Simulation summary

| crystal | space group | functional | remark | highest zone-center phonon [cm⁻¹] |
|---|---|---|---|---|
| Ga2ZnY3 | P4/mmm | DFT (PBEsol) | without LO-TO splitting | 167 |
| GaV4Ge | P4/mmm | PET-OMat-S (machine-learned potential) | without LO-TO splitting | 321 |
| ordered TaW0.8Mo0.2 | P4/mmm | DFT (PBEsol) | without LO-TO splitting | 231 |
| YHBrI | P-3m1 | SevenNet-0+D3(BJ) (machine-learned potential) | without LO-TO splitting | 973 |
| SrBaLi2Sb2 | P-3m1 | DFT (PBEsol) | without LO-TO splitting | 351 |
| PtCo3Rh | R3m | DFT (PBEsol) | without LO-TO splitting | 278 |
| CuCoO3 | R-3 | CHGNet 0.3.0 (machine-learned potential) | without LO-TO splitting | 451 |
| SrCaPtAl | R3m | DFT (PBEsol) | without LO-TO splitting | 319 |
| Al3Au2IrZrHf2 | Amm2 | MACE-MPA-0 (machine-learned potential) | without LO-TO splitting | 340 |
| Cs4RuO4 | I4/m | MACE-MPA-0 (machine-learned potential) | not the ground state; without LO-TO splitting | 575 |
| SnCa3 | P63/m | PET-OMat-S (machine-learned potential) | without LO-TO splitting | 199 |
| TiZr2S6 | C2/m | PET-MAD-S 1.6+D3(BJ) (machine-learned potential) | without LO-TO splitting | 354 |
| SnAg4Au4 | I4/mmm | PET-OMat-S (machine-learned potential) | without LO-TO splitting | 133 |
| CuIn4 | P4/nbm | r2SCAN meta-GGA | doubtful; without LO-TO splitting | 179 |
| BaH2TeO2F4 | Pmn21 | SevenNet-0 (machine-learned potential) | without LO-TO splitting | 3436 |
| Ca2GeS4 | Fddd | MACE-MPA-0 (machine-learned potential) | without LO-TO splitting | 375 |
| BiSnCu2Au2 | I4mm | MACE-MPA-0 (machine-learned potential) | without LO-TO splitting | 162 |
| HgZn4SeTe4 | R3m | PET-OMat-S+D3(BJ) (machine-learned potential) | without LO-TO splitting | 218 |
| Zr2NbPd | P4/mmm | PET-OMAD-S (machine-learned potential) | without LO-TO splitting | 202 |
| Hf4MgN5 | I4/m | PET-OMat-S (machine-learned potential) | without LO-TO splitting | 542 |
| FeLiCl4 | I-4 | PET-OMat-S (machine-learned potential) | doubtful: it relaxed to a cell whose proportions differ from the given one's by over 8%; without LO-TO splitting | 356 |
| Pt3Co | P4/mmm | MEAM (force field) | without LO-TO splitting | 207 |
| Hf3Se4 | C2/m | DFT (PBEsol) | without LO-TO splitting | 232 |
| Zn3Ni4Ge | I4/mmm | MACE-MPA-0 (machine-learned potential) | without LO-TO splitting | 227 |
| CaCsI3 | R-3c | PET-OMat-S (machine-learned potential) | without LO-TO splitting | 173 |
| V3Ru4Ni | I4/mmm | SevenNet-l3i5 (machine-learned potential) | without LO-TO splitting | 299 |
| ordered Hf0.2Zr0.8C | I4/mmm | DFT (PBEsol) | without LO-TO splitting | 597 |
| Co8Ir | I4/mmm | r2SCAN meta-GGA | without LO-TO splitting | 279 |
| CoMn2V | Fm-3m | MACE-MPA-0 (machine-learned potential) | without LO-TO splitting | 212 |
| ordered W1.5Mo1.5Al | R32 | PET-MAD-S 1.6 (machine-learned potential) | without LO-TO splitting | 345 |
| MgSr2Sb2 | Cmc21 | DFT (PBEsol) | without LO-TO splitting | 253 |
| CrKCs2Br6 | Fm-3m | SevenNet-0 (machine-learned potential) | without LO-TO splitting | 246 |